DFT results

interstitially incorporated O2 molecule in amorphous InGaZnO4 prepared by melt quenching at 3 K/ps, charge -2, as a peroxide ion, with O bonded to Zn at 2.04 Å, Zn at 2.20 Å, Zn at 2.30 Å, and O bonded to Ga at 2.09 Å, In at 2.21 Å / r²SCAN (remark: a learned potential made the glass) / oxygen–oxygen bond length: 1.490 Å / highest harmonic vibrational frequency of the defect atoms (host fixed): 854 1/cm / avg. Bader charge per atom of that O: -0.71 e